First-principles data

| Compound | Case | Method | Remark | Result |
|---|---|---|---|---|
| reaction Ru(acac)3* + H* → Ru(acac)2* + Hacac* on Ru(10-15) | Hacac: acetylacetone (enol), acac: acetylacetonate | harmonic transition-state theory on rev-vdW-DF2 | this method missed its lab check on barriers; a lower path, on which other bonds change too, may exist; the barrier may be far too high, as the path may not begin at the reactant's lowest pose; only an estimate, as no saddle converged | log10 of the forward rate constant in s⁻¹ (200 °C, per site at unit coverages) -5.9; log10 of the forward rate constant in s⁻¹ (300 °C, per site at unit coverages) -2.6; log10 of the forward rate constant in s⁻¹ (400 °C, per site at unit coverages) -0.3; log10 of the backward rate constant in s⁻¹ (300 °C, per site at unit coverages) -11.6 |
| H loss from cyclic CH2CH2CH2CHCH* to cyclic CH2CH2CHCHCH* and adsorbed H on Si-terminated Mo3Si(110) | - | harmonic transition-state theory on RPBE//rev-vdW-DF2 | the reactant is unbound in this method, so this means little | log10 of the forward rate constant in s⁻¹ (200 °C) 5.3; log10 of the forward rate constant in s⁻¹ (300 °C) 6.7; log10 of the forward rate constant in s⁻¹ (400 °C) 7.7 |
| dissociation of adsorbed NH into adsorbed H and N on Si-terminated hexagonal MoSi2(10-11) | - | harmonic transition-state theory on RPBE//rev-vdW-DF2 | - | log10 of the forward rate constant in s⁻¹ (200 °C) -0.1; log10 of the forward rate constant in s⁻¹ (300 °C) 2.3; log10 of the forward rate constant in s⁻¹ (400 °C) 3.9; log10 of the backward rate constant in s⁻¹ (300 °C, per site at unit coverages) 6.3 |
| reaction Rh(cod)(Cp)* + H* → Rh(cod)* + CpH* on Rh(111) precovered with 5.1 H per nm² | 1.57 nm² cell, cod: 1,5-cyclooctadiene | harmonic transition-state theory on optB88-vdW//rev-vdW-DF2 | the same calculation in rev-vdW-DF2 missed its lab check on clean surfaces' barriers; the path may rise further; a lower path may have been missed; only an estimate, as no saddle converged; may be too fast, as any rise to the separated fragments isn't counted | log10 of the forward rate constant in s⁻¹ (200 °C, per site at unit coverages) 5.0; log10 of the forward rate constant in s⁻¹ (300 °C, per site at unit coverages) 6.4; log10 of the forward rate constant in s⁻¹ (400 °C, per site at unit coverages) 7.4 |
| NH3(a) + Cl(a) → NH2(a) + HCl(a) on an ε-TaN(10-11) slab terminated by N atoms | - | harmonic transition-state theory on rev-vdW-DF2 | this method missed its lab check on barriers; freeing the products takes more than this barrier; only an estimate, as no saddle converged; a reactant or product has no intact minimum | log10 of the forward rate constant in s⁻¹ (200 °C, per site at unit coverages) -5.8; log10 of the forward rate constant in s⁻¹ (300 °C, per site at unit coverages) -2.4; log10 of the forward rate constant in s⁻¹ (400 °C, per site at unit coverages) 0.0 |
| CH3CH2CH2* → CH3CH2CH* + H* on Mo(321) | - | harmonic transition-state theory on RPBE//rev-vdW-DF2 | - | log10 of the forward rate constant in s⁻¹ (200 °C) 4.9; log10 of the forward rate constant in s⁻¹ (300 °C) 6.2; log10 of the forward rate constant in s⁻¹ (400 °C) 7.2; log10 of the backward rate constant in s⁻¹ (300 °C, per site at unit coverages) 5.7 |
| decomposition of chemisorbed or physisorbed Ti(NH3)Br3 to surface-bound Ti(NH2)Br3 and H on N/Ti-terminated TiN(100) | - | harmonic transition-state theory on r2SCAN+rVV10//rev-vdW-DF2 | the same calculation in rev-vdW-DF2 missed its lab check on barriers | log10 of the forward rate constant in s⁻¹ (200 °C) 7.3; log10 of the forward rate constant in s⁻¹ (300 °C) 8.1; log10 of the forward rate constant in s⁻¹ (400 °C) 8.7; log10 of the backward rate constant in s⁻¹ (300 °C, per site at unit coverages) 1.3 |
| reaction CH* → C* + H* on Si-terminated C54-TiSi2(111) | - | harmonic transition-state theory on rev-vdW-DF2 | this method missed its lab check on barriers | log10 of the forward rate constant in s⁻¹ (200 °C) 2.6; log10 of the forward rate constant in s⁻¹ (300 °C) 4.5; log10 of the forward rate constant in s⁻¹ (400 °C) 5.8 |
| splitting of chemisorbed SiH2Cl into adsorbed SiH2 and a chlorine adatom on Si-terminated NiSi2(111) | - | harmonic transition-state theory on RPBE//rev-vdW-DF2 | - | log10 of the forward rate constant in s⁻¹ (200 °C) 3.9; log10 of the forward rate constant in s⁻¹ (300 °C) 5.3; log10 of the forward rate constant in s⁻¹ (400 °C) 6.3; log10 of the backward rate constant in s⁻¹ (300 °C, per site at unit coverages) 5.3 |
| reaction RhH* + H* → Rh* + H2* on Si-terminated MnP-type RhSi(011) (axes b < a < c) | - | harmonic transition-state theory on r2SCAN+rVV10//rev-vdW-DF2 | the same calculation in rev-vdW-DF2 missed its lab check on barriers; the saddle is only one stage's, and another may be higher; DFT didn't follow the whole path | log10 of the forward rate constant in s⁻¹ (200 °C, per site at unit coverages) 2.4; log10 of the forward rate constant in s⁻¹ (300 °C, per site at unit coverages) 4.4; log10 of the forward rate constant in s⁻¹ (400 °C, per site at unit coverages) 5.8; log10 of the backward rate constant in s⁻¹ (300 °C, per site at unit coverages) 9.1 |
| CH2OH* → CHOH* + H* on Cu(111) | - | harmonic transition-state theory on optB88-vdW//rev-vdW-DF2 | the same calculation in rev-vdW-DF2 missed its lab check on barriers | log10 of the forward rate constant in s⁻¹ (200 °C) 4.7; log10 of the forward rate constant in s⁻¹ (300 °C) 6.1; log10 of the forward rate constant in s⁻¹ (400 °C) 7.2; log10 of the backward rate constant in s⁻¹ (300 °C, per site at unit coverages) 9.3 |
| decomposition of chemisorbed or physisorbed CH3NHCHCH2 to surface-bound CH3NHCCH2 and H on Co/Si-terminated CoSi(100) | - | harmonic transition-state theory on rev-vdW-DF2 | this method missed its lab check on barriers | log10 of the forward rate constant in s⁻¹ (200 °C) 6.0; log10 of the forward rate constant in s⁻¹ (300 °C) 7.4; log10 of the forward rate constant in s⁻¹ (400 °C) 8.4; log10 of the backward rate constant in s⁻¹ (300 °C, per site at unit coverages) 9.9; log10 of the reaction probability per collision from the gas (300 °C) 0.0 |
| elementary step Al(C2H5)2* + RuF5* → Al(C2H5)2F* + RuF4* on Al-terminated RuAl(100) | - | harmonic transition-state theory on optB88-vdW//rev-vdW-DF2 | the same calculation in rev-vdW-DF2 missed its lab check on barriers; a lower minimum lies just before the saddle | log10 of the forward rate constant in s⁻¹ (200 °C, per site at unit coverages) 10.7; log10 of the forward rate constant in s⁻¹ (300 °C, per site at unit coverages) 11.2; log10 of the forward rate constant in s⁻¹ (400 °C, per site at unit coverages) 11.6 |
| bond scission in Co(CO)3* giving Co(CO)2* and CO* on the Si-terminated (111) facet of CoSi2 bearing 16.1 Si adatoms per nm² | surface cell area 1.12 nm² | harmonic transition-state theory on optB88-vdW//rev-vdW-DF2 | the same calculation in rev-vdW-DF2 missed its lab check on clean surfaces' barriers | log10 of the forward rate constant in s⁻¹ (200 °C) 9.9; log10 of the forward rate constant in s⁻¹ (300 °C) 10.4; log10 of the forward rate constant in s⁻¹ (400 °C) 10.8; log10 of the backward rate constant in s⁻¹ (300 °C, per site at unit coverages) 9.5 |
| decomposition of chemisorbed or physisorbed SiClCH2CHCH2 to surface-bound SiCH2CHCH2 and Cl on Ni/Si-terminated NiSi(111) | - | harmonic transition-state theory on rev-vdW-DF2 | this method missed its lab check on barriers; the surface itself rearranges | log10 of the forward rate constant in s⁻¹ (200 °C) 10.0; log10 of the forward rate constant in s⁻¹ (300 °C) 10.5; log10 of the forward rate constant in s⁻¹ (400 °C) 10.8 |
| CH2NHC* → CHNHC* + H* on Ni(111) | - | harmonic transition-state theory on r2SCAN+rVV10//rev-vdW-DF2 | the same calculation in rev-vdW-DF2 missed its lab check on barriers | log10 of the forward rate constant in s⁻¹ (200 °C) 6.8; log10 of the forward rate constant in s⁻¹ (300 °C) 7.9; log10 of the forward rate constant in s⁻¹ (400 °C) 8.7; log10 of the backward rate constant in s⁻¹ (300 °C, per site at unit coverages) 8.0 |
| the reaction Ta(CH2)(CH3)2Cl2* → Ta(CH3)2Cl2* + CH2* on Al-terminated Al3Ta(110) | - | harmonic transition-state theory on optB88-vdW//rev-vdW-DF2 | the same calculation in rev-vdW-DF2 missed its lab check on barriers | log10 of the forward rate constant in s⁻¹ (200 °C) 7.7; log10 of the forward rate constant in s⁻¹ (300 °C) 8.5; log10 of the forward rate constant in s⁻¹ (400 °C) 9.0; log10 of the backward rate constant in s⁻¹ (300 °C, per site at unit coverages) 3.8 |
| reaction Al(N(CH3)2)2* + TiCpCl3* → Al(N(CH3)2)2Cl* + TiCpCl2* on Al-terminated γ-TiAl(110) | - | harmonic transition-state theory on rev-vdW-DF2 | this method missed its lab check on barriers; close to its periodic image, so may depend on the cell's size; a lower minimum lies just before the saddle | log10 of the forward rate constant in s⁻¹ (200 °C, per site at unit coverages) 13.0; log10 of the forward rate constant in s⁻¹ (300 °C, per site at unit coverages) 13.1; log10 of the forward rate constant in s⁻¹ (400 °C, per site at unit coverages) 13.1 |
| CCH2CH2C(ads) → 2 CH2C(ads) on Ir(111) | - | harmonic transition-state theory on rev-vdW-DF2 | this method missed its lab check on barriers | log10 of the forward rate constant in s⁻¹ (200 °C) -1.3; log10 of the forward rate constant in s⁻¹ (300 °C) 1.5; log10 of the forward rate constant in s⁻¹ (400 °C) 3.4; log10 of the backward rate constant in s⁻¹ (300 °C, per site at unit coverages) 1.4 |
| scission of surface-bound CHCHCHCHCCH into surface-bound CHCHCHCCH and CH on the Al termination of θ-CuAl2(001) | - | harmonic transition-state theory on r2SCAN+rVV10//rev-vdW-DF2 | the same calculation in rev-vdW-DF2 missed its lab check on barriers; the surface itself rearranges | log10 of the forward rate constant in s⁻¹ (200 °C) -0.3; log10 of the forward rate constant in s⁻¹ (300 °C) 2.2; log10 of the forward rate constant in s⁻¹ (400 °C) 3.9; log10 of the backward rate constant in s⁻¹ (300 °C, per site at unit coverages) 0.7 |